formula; case; functional; remark; Rice-Wang change in the work of separation per solute atom (negative if embrittling) (solute on the Al3Sc fracture surface) [eV]; change in the work of separation per area (solute on the Al3Sc fracture surface) [J/m²]
Cl substituting for Sc at the coincidence interface of Al3Sc(111) with two sheets of graphene; 1 solute atom/0.87 nm², supercell matching 3:16 surface cells, rotation θ = 30°, ε(graphene) = 1.8%, 1.8%; r2SCAN+rVV10; "the same calculation in r2SCAN missed its lab check; an idealized interface, with no sites tried inside the graphene"; -0.46; -0.09